DFT results

## orthorhombic In9 Ir4 La11 (space group Cmmm)
r2SCAN meta-GGA results
average volume per atom: 27.9 Å³/atom

## monoclinic Cu3 S8 Ta2 Tl3 (space group C2)
r2SCAN+rVV10 results
mean Bader basin volume V_Bader of Tl: 31.1 Å3
mean Bader basin volume V_Bader of Cu: 13.4 Å3
mean Bader basin volume V_Bader of Ta: 13.5 Å3
mean Bader basin volume V_Bader of S: 27.6 Å3

## orthorhombic Cs2 Mn1 Te2 (space group Ibam)
r2SCAN+rVV10 results
mh* (∥ c): 2.9 m₀
hole eff. mass (a direction): 3.0 m₀

## tetragonal Br5 Cl1 Rb2 Ta1 (space group I4mm)
HSE06 hybrid DFT results
calculated direct band gap: 1.36 eV